First-principles data

At the transition-state theory on rev-vdW-DF2//r²SCAN+rVV10 level, (2,4-dimethylpentadienyl)(ethylcyclopentadienyl)ruthenium adsorbed on a full inhibitor layer of acetylacetone (enol) (bound by Hacac + NH2* → C5H7O2* + NH3; 3.4 per nm²), less one molecule per cell, on amorphous Si3N4 with 4.3 NH2 and 4.3 NH per nm² (1.16 nm² cell) (remark: not checked against measurements; crowded by its periodic images; one patch of a glass that a learned potential made; the slab has a lower form; with estimated vibrations) shows a Arrhenius activation energy of molecular desorption (250 °C) of 0.68 eV, a log10 of the rate constant of molecular desorption in s⁻¹ (150 °C) of 10.8 and a log10 of the rate constant of molecular desorption in s⁻¹ (250 °C) of 12.4.
At the transition-state theory on rev-vdW-DF2//r²SCAN+rVV10 level, bis(ethylcyclopentadienyl)ruthenium adsorbed on methylated a-SiO2 (SiOCH model) with 2.8 Si-CH3 and 1.4 OH per nm² (lateral cell area: 1.45 nm²) (remark: not checked against measurements; one patch of a glass that a learned potential made; the slab may have a lower form) shows a Arrhenius activation energy of molecular desorption (250 °C) of 0.66 eV, a log10 of the rate constant of molecular desorption in s⁻¹ (150 °C) of 9.3, a log10 of the rate constant of molecular desorption in s⁻¹ (250 °C) of 10.9, a log10 of the rate constant of molecular desorption in s⁻¹ (350 °C) of 11.9 and a log10 of the rate constant of molecular desorption in s⁻¹ (450 °C) of 12.6.